Computed values

DFT (r2SCAN) predicts that hexagonal SrCuAg (space group #187) has a Cu quadrupolar coupling magnitude of 22.3 MHz, a highest nuclear quadrupole resonance frequency of copper of 11.1 MHz, an Ag-site V_zz of 8.59 ×10²¹ V/m² and a η of the EFG at Ag of 0.00. r2SCAN+rVV10 gives trigonal CsSrAcBr6 (space group #163) a Br quadrupolar coupling magnitude of 33.6 MHz and a highest nuclear quadrupole resonance frequency of bromine of 17.9 MHz. r2SCAN+rVV10 gives CsRbPtTe2 (space group Imm2) a Rb quadrupolar coupling magnitude of 11.2 MHz, a highest nuclear quadrupole resonance frequency of rubidium of 6.17 MHz, a Te-site V_zz of -33.7 ×10²¹ V/m² and a η of the EFG at Te of 0.31. DFT (r2SCAN) predicts that NbCoGa (space group P63/mmc) has a Co quadrupolar coupling magnitude of 64.0 MHz, a highest nuclear quadrupole resonance frequency of cobalt of 13.7 MHz, a Ga-site V_zz of 7.16 ×10²¹ V/m², a η of the EFG at Ga of 0.04, a Ga quadrupolar coupling magnitude of 29.6 MHz and a highest nuclear quadrupole resonance frequency of gallium of 14.8 MHz. r2SCAN+rVV10 gives Ag2CuBr2Cl (space group Cmc21) a Cl quadrupolar coupling magnitude of 9.39 MHz and a highest nuclear quadrupole resonance frequency of chlorine of 4.85 MHz. r2SCAN+rVV10 predicts that Rb2HgBe2Br6 (space group P-1) has a Be quadrupolar coupling magnitude of 0.377 MHz and a highest nuclear quadrupole resonance frequency of beryllium of 0.217 MHz. DFT (r2SCAN) gives Sc2GaAlC (space group P4/mmm) a Ga quadrupolar coupling magnitude of 10.7 MHz, a highest nuclear quadrupole resonance frequency of gallium of 5.36 MHz, an Al-site V_zz of -5.72 ×10²¹ V/m², a η of the EFG at Al of 0.00, an Al quadrupolar coupling magnitude of 20.3 MHz and a highest nuclear quadrupole resonance frequency of aluminum of 6.09 MHz. DFT (r2SCAN) predicts that orthorhombic SbOF3 (space group #19) has an O quadrupolar coupling magnitude of 9.33 MHz and a highest nuclear quadrupole resonance frequency of oxygen of 2.69 MHz. DFT (r2SCAN) gives BaMg2Ni (space group Cmcm) a Mg quadrupolar coupling magnitude of 7.09 MHz, a highest nuclear quadrupole resonance frequency of magnesium of 2.05 MHz, a Ni-site V_zz of 2.46 ×10²¹ V/m², a η of the EFG at Ni of 0.50, a Ni quadrupolar coupling magnitude of 9.63 MHz and a highest nuclear quadrupole resonance frequency of nickel of 5.02 MHz. r2SCAN+U gives monoclinic BaCoP2O7 (space group #14) a Co quadrupolar coupling magnitude of 85.8 MHz and a highest nuclear quadrupole resonance frequency of cobalt of 16.8 MHz. r2SCAN+rVV10 predicts that trigonal KZn2TlSb2 (space group #164) has a Sb quadrupolar coupling magnitude of 51.2 MHz and a highest nuclear quadrupole resonance frequency of antimony of 15.3 MHz. DFT (r2SCAN) gives trigonal Ba3SrNb2O9 (space group #164) a Nb quadrupolar coupling magnitude of 22.3 MHz and a highest nuclear quadrupole resonance frequency of niobium of 3.72 MHz. DFT (r2SCAN) gives BaSr(SeO3)2 (space group R-3) an O quadrupolar coupling magnitude of 8.33 MHz and a highest nuclear quadrupole resonance frequency of oxygen of 2.49 MHz. DFT (r2SCAN) predicts that Y4GaS2 (space group Cmcm) has a S quadrupolar coupling magnitude of 1.67 MHz and a highest nuclear quadrupole resonance frequency of sulfur of 0.893 MHz. DFT (r2SCAN) predicts that monoclinic La2Ni2Zn (space group #15) has a Ni quadrupolar coupling magnitude of 26.0 MHz, a highest nuclear quadrupole resonance frequency of nickel of 13.1 MHz, a Zn-site V_zz of -3.91 ×10²¹ V/m², a η of the EFG at Zn of 0.22, a Zn quadrupolar coupling magnitude of 11.5 MHz and a highest nuclear quadrupole resonance frequency of zinc of 3.43 MHz. DFT (r2SCAN) gives hexagonal NiZn2Ga (space group #194) a Zn quadrupolar coupling magnitude of 7.40 MHz, a highest nuclear quadrupole resonance frequency of zinc of 2.22 MHz, a Ga-site V_zz of 14.3 ×10²¹ V/m², a η of the EFG at Ga of 0.00, a Ga quadrupolar coupling magnitude of 59.2 MHz and a highest nuclear quadrupole resonance frequency of gallium of 29.6 MHz. DFT (r2SCAN) gives orthorhombic Zr2TaAu (space group #47) a Ta quadrupolar coupling magnitude of 1972 MHz and a highest nuclear quadrupole resonance frequency of tantalum of 408 MHz. DFT (r2SCAN) gives triclinic Pb2HIO6 (space group #1) an I quadrupolar coupling magnitude of 125 MHz and a highest nuclear quadrupole resonance frequency of iodine of 36.9 MHz. r2SCAN+U predicts that tetragonal Ba2NpMoO6 (space group #87) has a Mo quadrupolar coupling magnitude of 0.819 MHz and a highest nuclear quadrupole resonance frequency of molybdenum of 0.233 MHz. DFT (r2SCAN) gives tetragonal CaTiPd6 (space group #123) a Ti quadrupolar coupling magnitude of 1.86 MHz and a highest nuclear quadrupole resonance frequency of titanium of 0.399 MHz. DFT (r2SCAN) gives monoclinic HfZrTiNi3PdAs4 (space group #6) a Zr quadrupolar coupling magnitude of 16.0 MHz, a highest nuclear quadrupole resonance frequency of zirconium of 4.78 MHz, a Ti-site V_zz of -1.51 ×10²¹ V/m², a η of the EFG at Ti of 0.75, a Ti quadrupolar coupling magnitude of 9.05 MHz and a highest nuclear quadrupole resonance frequency of titanium of 1.82 MHz. r2SCAN+rVV10 predicts that HgBe2In2I6 (space group P-1) has an In quadrupolar coupling magnitude of 182 MHz and a highest nuclear quadrupole resonance frequency of indium of 30.0 MHz. DFT (r2SCAN) gives Cu2Au2Bi (space group P4/mbm) a Bi quadrupolar coupling magnitude of 101 MHz and a highest nuclear quadrupole resonance frequency of bismuth of 16.9 MHz. r2SCAN+rVV10 predicts that Pb2TeS (space group R-3m) has a S quadrupolar coupling magnitude of 3.70 MHz and a highest nuclear quadrupole resonance frequency of sulfur of 1.85 MHz. DFT (r2SCAN) gives tetragonal LaNiPO (space group #129) a Ni quadrupolar coupling magnitude of 3.51 MHz, a highest nuclear quadrupole resonance frequency of nickel of 1.75 MHz, a P-site V_zz of 0.30 ×10²¹ V/m², a η of the EFG at P of 0.00, an O-site V_zz of 1.20 ×10²¹ V/m² and a η of the EFG at O of 0.00. DFT (r2SCAN) predicts that orthorhombic MoCrB (space group #62) has a Cr quadrupolar coupling magnitude of 7.52 MHz, a highest nuclear quadrupole resonance frequency of chromium of 3.81 MHz, a B-site V_zz of 0.23 ×10²¹ V/m², a η of the EFG at B of 0.78, a B quadrupolar coupling magnitude of 0.229 MHz and a highest nuclear quadrupole resonance frequency of boron of 0.125 MHz. DFT (r2SCAN) gives orthorhombic RbOCN (space group #46) a N quadrupolar coupling magnitude of 0.669 MHz and a highest nuclear quadrupole resonance frequency of nitrogen of 0.562 MHz. r2SCAN+rVV10 predicts that Cs2BiInBr6 (space group P21/c) has a Bi quadrupolar coupling magnitude of 28.4 MHz, a highest nuclear quadrupole resonance frequency of bismuth of 4.71 MHz, an In-site V_zz of 1.22 ×10²¹ V/m², a η of the EFG at In of 0.31, an In quadrupolar coupling magnitude of 22.8 MHz and a highest nuclear quadrupole resonance frequency of indium of 3.77 MHz. r2SCAN+rVV10 gives triclinic C32H24N2O2 (space group #2) a N quadrupolar coupling magnitude of 4.88 MHz and a highest nuclear quadrupole resonance frequency of nitrogen of 3.97 MHz. DFT (r2SCAN) gives monoclinic Ag2PbMgF6 (space group #14) a Mg quadrupolar coupling magnitude of 1.66 MHz and a highest nuclear quadrupole resonance frequency of magnesium of 0.452 MHz. DFT (r2SCAN) gives tetragonal Sc2AuAlC (space group #123) an Al quadrupolar coupling magnitude of 20.3 MHz, a highest nuclear quadrupole resonance frequency of aluminum of 6.10 MHz, a C-site V_zz of 1.82 ×10²¹ V/m² and a η of the EFG at C of 0.00. r2SCAN+rVV10 gives beta-ZrNCl a N quadrupolar coupling magnitude of 0.295 MHz, a highest nuclear quadrupole resonance frequency of nitrogen of 0.222 MHz, a Cl-site V_zz of 1.40 ×10²¹ V/m², a η of the EFG at Cl of 0.00, a Cl quadrupolar coupling magnitude of 2.76 MHz and a highest nuclear quadrupole resonance frequency of chlorine of 1.38 MHz.